Crystal  Symmetry  Method  Result
PtCrRhO6  P-31c  DFT-r2SCAN  nearest neighbours (Cr–O) 1.91 Å; nearest neighbours (Pt–O) 1.99 Å; nearest neighbours (Rh–O) 2.00 Å
YBi2TaO7  Imma  DFT-r2SCAN  distance to the next valence band 0.17 eV
Sr2Mg3Zn6  Cmmm  DFT-r2SCAN  width of hyperbolic range 0.00 eV; mean interband ε2 from 800 to 2500 nm 42
PbOsF7  P-1  r2SCAN+rVV10  sizes of spin moments (with spin-orbit coupling, Os) 1.35 μB
Y7FeI12  R-3  r2SCAN+rVV10  electron density of states mass 2.8 m_e; effective density of conduction states at 300 K 1.1e+20 per cm³; distance to the next conduction band of its spin 0.01 eV; distance to the conduction bottom of the other spin 0.05 eV; hole mass 2.1 m_e; hole density of states mass 2.4 m_e
Ca2MnPd3As4  P-4m2  DFT-r2SCAN  states at the Fermi level per eV per atom of its element (Ca 3d) 0.16; states at the Fermi level per eV per atom of its element (Mn 3d) 0.39; states at the Fermi level per eV per atom of its element (Pd 4d) 0.35; states at the Fermi level per eV per atom of its element (As 4s) 0.042; states at the Fermi level per eV per atom of its element (As 4p) 0.42
Sc2Cu2Zn  P4/mbm  DFT-r2SCAN  shear modulus 33.2 GPa; Young's modulus 89.1 GPa; Poisson ratio 0.34; density 5.58 g/cm³; hydrostatic bulk modulus 93.2 GPa; universal anisotropy index 0.14
NaVSe2  R-3m  DFT-r2SCAN  resistivity times mean free path along worst axis 459 ×10⁻¹⁶ Ω m²; spin polarisation of current 100 %
Ti2Ta2C3  C2/m  DFT-r2SCAN  volume 12 Å³ per atom
CoNi  C2/m  DFT-r2SCAN  mean interband ε2 from 800 to 2500 nm 35
Cs2MoI2Cl4  I4/mmm  DFT-HSE06  calculated least direct gap 1.33 eV
Ti2FeAs  P2_1/m  DFT-r2SCAN  mean Bader basin volume (Ti) 10.8 Å³; mean Bader basin volume (Fe) 17.3 Å³; mean Bader basin volume (As) 21.8 Å³
KCaBr2Cl  Cmcm  r2SCAN+rVV10  nearest neighbours (Ca–Cl) 2.72 Å; nearest neighbours (Ca–Br) 2.90 Å; nearest neighbours (K–Cl) 3.12 Å
SrMoN3  P1  DFT-r2SCAN  hole mass (at 19° from the normal to the bc plane) 1.1 m_e; hole mass (at 6° from [1−1−1]) 1.5 m_e; hole mass (at 3° from [01−1]) 34 m_e
Pr2GeO4(CN2)  P-1  DFT-r2SCAN  volume 14 Å³ per atom
C18H11F5  P-1  r2SCAN+rVV10  mean Bader charge (C) 0.15 e; mean Bader charge (H) 0.05 e; mean Bader charge (F) -0.67 e